Calculated properties

amorphous oxide of In and Zn in the atomic ratio 2:1, metal atom (of those within 4 Å) whose 1s level changes most at an O vacancy (charge +2) by LAK on r²SCAN geometries (remark: such values missed their lab check; a learned potential made the glass; some sites include a lasting rearrangement of the glass) -> absolute ⁶⁷Zn C_Q (mean of 11 sites where that metal is Zn) 37.7 MHz, unsigned ⁶⁷Zn QCC (C_Q), min. over 11 Zn sites 13.5 MHz, maximum magnitude of the ⁶⁷Zn quadrupolar coupling constant C_Q over 11 sites where that atom is Zn 60.8 MHz, ⁶⁷Zn NQCC (C_Q) magnitude scatter (1σ, N = 11 Zn sites) 16.8 MHz, average absolute quadrupolar coupling constant C_Q of Zn-67, 5 sites bonded to 3 O 52.3 MHz, average absolute quadrupolar coupling constant C_Q of Zn-67, 5 sites bonded to 4 O 27.6 MHz
wurtzite BeO, Be-site Li, charge -1, atom: Be with 4 O at 1.58 to 1.67 Å, 2.7 Å from the defect by HSE06 ΔSCF on r²SCAN geometries (remark: such values missed their lab check, which had only other elements) -> Be 1s BE shift vs. pristine crystal -0.82 eV
the reaction SiH2I2* → SiH2I* + I* on Ni/Si-terminated NiSi(111) precovered with 1.9 acac per nm², 1.54 nm² cell, acac: acetylacetonate by RPBE//rev-vdW-DF2 (remark: not checked against measurements) -> reaction energy with each species adsorbed separately -1.02 eV
hexagonal Mo1 P1 in No. 187, diffusion of interstitial C, at the highest saddle for diffusion within the (001) plane, C next to 2 P and 2 Mo by r²SCAN (remark: rough, from a coarse k-mesh) -> relaxation volume 10.9 Å³
threefold-coordinated Ge atom with one dangling bond and three Ge neighbours, near the interface between GeO₂ and Ge(001), 1.5 Å into the Ge from interface 2, total charge 0, reaction: Ge• + HCl → Ge-Cl + H by r²SCAN+rVV10 (remark: one path at one site in one model; an end point may not be fully relaxed; not checked against measurements) -> reaction energy from isolated reactants to isolated products 1.56 eV
the reaction NH2* + O* → NH* + OH* on Al-terminated Ni2Al3(10-11) by optB88-vdW//rev-vdW-DF2 (remark: not checked against measurements) -> reaction energy with each species adsorbed separately 0.73 eV
wurtzite GaN in P63mc, Cd on Ga's site next to Mn on Ga's site, charge 0, spin 3/2, about Cs symmetry, nucleus: Mn with 4 N at 1.79 to 1.94 Å, part of the defect and with the most spin by DD-PBE0 on HSE06 geometries (remark: transition-metal guests' couplings missed their lab check; the orbital term is left out, and may be large) -> isotropic hyperfine constant a of ⁵⁵Mn -88.7 MHz, uniaxial hyperfine parameter b of manganese-55 (defined by A∥ = a + 2b) -42.6 MHz
ZrO2/SiO2 on Si(001), O atom (bonded to 2 Si at 1.61 to 1.64 Å with an angle of 140°; 3.5 Å from the defect's centre; 0.8 Å into the amorphous SiO2 from the Si/SiO2 interface at the channel's lower face) at a Si dangling bond (backed by three Si) (charge 0; spin moment 1 μB; 0.7 Å into the Si from the Si/SiO2 interface at the channel's lower face) in a stack by r²SCAN ΔSCF on HSE06 geometries (remark: atoms' shifts narrowly missed their lab check; one small model of the interface; the mean of any spin-split line) -> O 1s chemical shift relative to the same atom in the absence of the defect -0.05 eV